Task: estimate the r2SCAN meta-GGA result for tetragonal CuInSnTe4 (I-4).
Answer: formation energy per atom -0.29 eV/atom

Task: estimate the DFT-LDA result for orthorhombic AlGaIrMn2PtRh2 (I212121).
Answer: magnetic moment 1.10 Bohr magnetons per atom

Q: What does MS-B86bl give for a neutral P-on-Sb antisite in InAlPSb (P3m1) (36-atom cell, from the pure elements) (remark: doubtful: it includes the strain energy of another functional's geometry)?
A: The formation enthalpy is -0.85 eV.

Task: estimate the AM05 result for a Sc dopant on a Hf site in tetragonal GeHfY (P4/nmm) (1 in 8).
Answer: electronic density of states near the Fermi level (within about 0.4 eV) 0.835 states/eV per atom

Q: What does HSEsol give for the neutral Cu vacancy (next to 8 Cu and 2 W) in monoclinic Cu4W (Pm) (30-atom cell)?
A: The electronic density of states near the Fermi level (within about 0.4 eV) is 0.394 states/eV per atom.

Task: estimate the DFT-LDA result for hexagonal GeNaP (10-10) (P63mc) (12.5 Å film).
Answer: EA 3.77 eV

Q: What does DFT-LDA give for a neutral Sn antisite on the Te site (next to 3 Sn) in hexagonal MoSnTe4 (P-6m2) (24-atom cell) (remark: doubtful)?
A: The electronic density of states near the Fermi level (within about 0.4 eV) is 0.333 states/eV per atom.

Q: What does r2SCAN meta-GGA give for trigonal Hf2N3V (10-10) (P-3m1) (8.1 Å film) (remark: doubtful)?
A: The electronic density of states near the Fermi level (within about 0.2 eV) is 0.454 states/eV per atom.